Calculated properties

compound	symmetry	theory	result
GaAl₃P₂Sb₂	R3m	DFT-PBE	V/N 25.4 A^3/atom
MgCd₃Se₄	Amm2	DFT-PBE	hole effective mass (harmonic mean over directions) 0.248 mₑ